harmonic transition-state theory on optB88-vdW//rev-vdW-DF2 gives the reaction Rh(EtCp)(chd)* → Rh(EtCp)* + chd* on Rh(111) precovered with 10.2 H per nm² (1.57 nm² cell, chd: 1,3-cyclohexadiene) (remark: the same calculation in rev-vdW-DF2 missed its lab check on clean surfaces' barriers; DFT didn't follow the whole path; may be too fast, as any rise to the separated fragments isn't counted) a log10 of the rate constant of the forward reaction in s⁻¹ at 200 °C of -12.4, a log10 of the rate constant of the forward reaction in s⁻¹ at 300 °C of -8.5, a log10 of the rate constant of the forward reaction in s⁻¹ at 400 °C of -5.6 and a log10 of the probability of reaction per impinging gas molecule at 300 °C, provided the layer does not block it of -14.0.
PBEsol on HSE06 geometries predicts that Cl on O's site next to interstitial O in α-Al2O3 (space group R-3c) (charge 0, spin 1/2, about C1 symmetry) (remark: this charge is never the stable one) has an integrated spin density summed over all Al sites of 0.00 electrons, an integrated spin density summed over all Cl sites of 0.00 electrons and an integrated spin density summed over all O sites of 1.00 electrons.
r2SCAN ΔSCF on r2SCAN+rVV10 geometries predicts that a B atom (in BBr2; bonded to 2 Br, and to O of the surface) of the adsorbed product of the step O-H* + BBr3 → O-BBr2* + HBr on low-cristobalite SiO2 (101) facet terminated by single silanols at 4.9/nm² (at a coverage of 0.61/nm²) (remark: not checked against measurements; the product may have lower forms) has a B 1s binding energy shift relative to B bonded to 3 Br in gas-phase BBr3 of -0.45 eV, a ΔBE_initial(B 1s) vs. B bonded to 3 Br in BBr3(g) of -0.22 eV and a final-state relaxation contribution to the B 1s chemical shift from boron bonded to 3 bromine atoms in the free BBr3 molecule of -0.23 eV.
binary-encounter-Bethe (BEB) theory on G0W0 levels//ωB97X-D3(BJ) predicts that gaseous SeH(iPr) (name: hydrido(isopropyl)selenium) (remark: not checked against measurements) has a total electron-impact ionization cross section Q_ion(10 eV) of 0.332 Å², a total electron-impact ionization cross section Q_ion(12 eV) of 0.972 Å², a total electron-impact ionization cross section Q_ion(15 eV) of 2.56 Å², a total electron-impact ionization cross section Q_ion(20 eV) of 5.77 Å², a total electron-impact ionization cross section Q_ion(30 eV) of 10.2 Å² and a total electron-impact ionization cross section Q_ion(50 eV) of 13.4 Å².
DD-PBE0 on r2SCAN+rVV10 geometries gives (Bi, Sc) co-substituted perovskite SrTiO3 (4 Bi on Sr sites and 4 Sc on Ti sites per 8 formula units) (single SQS, unstressed, space group Cc (No. 9)) (remark: not checked against measurements) a calculated band gap Eg of 4.39 eV.
DFT (LDA) predicts that ZrSSe stacked AbC CaB on a PtSe2 layer, its Se side down and S side up (Se-Zr-S) (bottom-up stacking notation, uppercase anions, strained into a commensurate 1×1 cell) (remark: not checked against measurements; rough, as the gap is nearly or fully closed) has an energy difference ΔE from the AbC AbC configuration of 118.54 meV per unit cell, an interlayer distance between facing atomic planes of 3.540 Å and a Δφ (electrostatic potential in vacuum, above minus below) of -124.1 mV.
DFT-HSE06 gives a carbon-for-tungsten substitution in 2H-WS2 (space group P63/mmc, #194) (remark: a further charge may be stable) a maximum stable charge state of 0.00 e.
LAK on r2SCAN geometries gives an O atom (bonded to 2 In and 1 Zn; 2.89 Å from the defect) at interstitial H (charge -1; as a hydroxyl; nearest metals Ga at 2.3 Å, In at 2.7 Å, In at 2.8 Å, In at 3.1 Å and Ga at 3.2 Å) in amorphous 2:3:1 indium-gallium-zinc oxide (remark: such values missed their lab check; a learned potential made the glass; it may ionize in a larger cell; metals trap two of the electrons, and in HSE06 such forms are almost never as stable as charge +1) a C_Q(¹⁷O) of 3.10 MHz.
HSE06 on r2SCAN geometries predicts that an O atom (bonded to 3 Ga; 2.59 Å from the defect) at an O vacancy holding two H (charge +2; as one H on metal and a hydroxyl; the missing O was bonded to 1 In and 2 Ga; nearest metals Ga at 1.8 Å, Ga at 1.9 Å, In at 2.3 Å, Ga at 3.1 Å and Ga at 3.3 Å) in a-In-Ga-O (cation ratio In:Ga = 1:5) (remark: such values missed their lab check; a learned potential made the glass) has a C_Q(¹⁷O) of 5.65 MHz.
r2SCAN with a full core hole gives an O atom (neighbours Ga at 1.81 Å (which has 4 O), Zn at 1.95 Å (4 O), In at 2.04 Å (5 O)) in amorphous 2:1:1 indium-gallium-zinc oxide (defect-free quenched configuration #5, spectral broadening 1 eV, measured ZnO peak used as the energy calibration standard) (remark: such values missed their lab check; a learned potential made the glass) an E_onset (O K-edge, σ = 0.25 Mb) of 531.66 eV, an E_centroid (O K-edge XAS, 528–548 eV) of 538.79 eV, a X-ray absorption peak energy Ep (O K edge, 1st of 4 peaks) of 534.3 eV, an E_peak (O K-edge XAS, 2nd of 4 peaks) of 536.1 eV, an energy of the 3rd of 4 absorption maxima at the oxygen K edge of 539.1 eV and an O K-edge XAS peak position (4th of 4 peaks) of 542.6 eV.
DFT-r2SCAN gives an In atom (bonded to 4 O and 1 H; to 5 O without the defect; 1.93 Å from the defect) at an O vacancy with one H 2.2 Å away (charge -1; as H on metal; the missing O was bonded to 1 In, 1 Ga and 2 Zn; the metals nearest to the vacant site are Ga at 1.7 Å, Zn at 1.8 Å, Zn at 2.3 Å, In at 2.4 Å and Zn at 2.9 Å) in amorphous InGaZnO4 (cooled at 3 K/ps) (remark: such values missed their lab check, which had only other elements; a learned potential made the glass; metals trap two of the electrons, and in HSE06 such forms are almost never as stable as charge +1) a ¹¹⁵In quadrupole coupling C_Q (eQV_zz/h) of 247 MHz and a ηQ of 0.29.
HSE06 on r2SCAN geometries gives an O atom (bonded to 3 Ga; 3.76 Å from the defect) at interstitial H (charge -1; as H on metal; nearest metals In at 1.8 Å, In at 2.0 Å, Ga at 2.7 Å, Ga at 2.9 Å and Ga at 3.0 Å) in a-In-Ga-O (cation ratio In:Ga = 1:2) (remark: such values missed their lab check; a learned potential made the glass; usually not the lowest form at this charge) a C_Q(¹⁷O) of 5.82 MHz.